DFT results

Formula, Symmetry, Theory, Result, experiment
Pb3FeF9·H2O, No. 2, HSE06 hybrid DFT, calculated smallest valence-to-conduction band separation at the same k-point 4.15 eV; calculated E_g^SOC 4.08 eV, -
Ba3Ca2Ge2N6, No. 15, r2SCAN+SOC, valence-band spin splitting 0.00 meV; coefficient α of the SOC-induced valence-band spin splitting 0.00 eV Å; SOC-induced conduction-band spin splitting 0.00 meV; conduction-band spin-splitting coefficient α 0.00 eV Å, -
B2Co5GaZn2, No. 127, r2SCAN meta-GGA, free-carrier plasma energy without interband screening 3.61 eV; smallest eigenvalue of the unscreened plasma frequency tensor 2.76 eV; lowest plasmon energy ħω_pl 16.51 eV; plasmonic quality factor −ε_1/ε_2 at 633 nm 0.09; α_s (opaque sample) 45 %; VLT (10 nm film) 32 %, -
AlTeY3, No. 12, r2SCAN+rVV10, per-atom electron population of the occupied Te(5p) states 4.5; occupied Te 5p band centre relative to E_F -4.06 eV, -
Mo2PtTi3, No. 123, r2SCAN meta-GGA, ρλ figure of merit along the worst transport axis 13.3 ×10⁻¹⁶ Ω m², -
La2Rh3Si, No. 166, r2SCAN meta-GGA, ΔH_f -0.92 eV per atom, -
Br8PbRb6, No. 148, r2SCAN+rVV10, average volume of rubidium atoms by Bader partitioning 28.3 Å3; average volume of lead atoms by Bader partitioning 24.9 Å3; average volume of bromine atoms by Bader partitioning 43.1 Å3, -
S2Zr, No. 166, r2SCAN+rVV10, ΔH_f -1.79 eV per atom, S2Zr (P-3m1): formation enthalpy = -135.3 kcal/mol (298 K)
Hf2Sn, No. 62, r2SCAN meta-GGA, average Bader charge of Hf 0.70 e; average Bader charge of Sn -1.40 e, -
Cr3Hf2W, No. 166, r2SCAN meta-GGA, calculated bandgap 0.00 eV, -
Ga4La2Ni3Rh, No. 115, r2SCAN meta-GGA, ΔH_f -0.65 eV per atom, -
Au3Si, No. 59, r2SCAN meta-GGA, Au–Si nearest-neighbor distance 2.51 Å, -
Rh2TiZr, No. 63, r2SCAN meta-GGA, ρλ figure of merit along the worst transport axis 53.8 ×10⁻¹⁶ Ω m², -
NaPa2RbS5, No. 140, r2SCAN+rVV10, principal component of the electric field gradient at the rubidium site -2.64 ×10²¹ V/m²; Rb quadrupolar asymmetry parameter η_Q 0.00; magnitude of C_Q(Rb) 8.54 MHz; highest pure quadrupole resonance frequency of rubidium 4.27 MHz; principal component of the electric field gradient at the sodium site -1.60 ×10²¹ V/m²; Na quadrupolar asymmetry parameter η_Q 0.00, -
V12CoSi3, Pmmm, r2SCAN meta-GGA, "plasma frequency ω_p 2.30 eV; Fermi-surface rms average of v_F 1.70 ×10⁵ m/s; ρ_0λ product 17.6 ×10⁻¹⁶ Ω m²; minimum plasma frequency 2.14 eV; ω_p,max 2.40 eV; best-axis ρλ 15.7 ×10⁻¹⁶ Ω m²", -
Ca2NiRh4Sb3, No. 115, r2SCAN meta-GGA, principal component of the electric field gradient at the calcium site 0.84 ×10²¹ V/m²; Ca quadrupolar asymmetry parameter η_Q 0.73; magnitude of C_Q(Ca) 0.824 MHz; highest pure quadrupole resonance frequency of calcium 0.167 MHz; principal component of the electric field gradient at the nickel site 0.52 ×10²¹ V/m²; Ni quadrupolar asymmetry parameter η_Q 0.00, -
Al3Fe2Sr, No. 63, r2SCAN meta-GGA, maximum integrated spin magnetization within an atomic sphere 2.54 μB; energy by which the best altermagnetic configuration is favored over the best non-altermagnetic one -367 meV per magnetic atom, -
NH4Sn(C2O4)F, No. 14, r2SCAN+rVV10, per-atom electron population of the occupied F(2p) states 5.6; band center ε_2p − E_VBM of occupied F states -3.92 eV, -
CaO3Ru, No. 167, r2SCAN meta-GGA, net magnetic moment μ 0.40 μB per atom, -
BrFr3H2, No. 164, HSE06 hybrid DFT, calculated bandgap 3.27 eV, -
Na2S3Ti, No. 12, HSE06 hybrid DFT, calculated bandgap 2.06 eV, -
In2TaTi3, No. 123, r2SCAN meta-GGA, average Bader charge of Ti 0.91 e; average Bader charge of Ta -0.87 e; average Bader charge of In -0.93 e, -
IrPd3Se8, No. 166, r2SCAN+rVV10, average volume of palladium atoms by Bader partitioning 15.4 Å3; average volume of iridium atoms by Bader partitioning 17.0 Å3; average volume of selenium atoms by Bader partitioning 24.4 Å3, -
IrMg3Pt2, No. 65, r2SCAN meta-GGA, calculated E_g^SOC 0.00 eV, -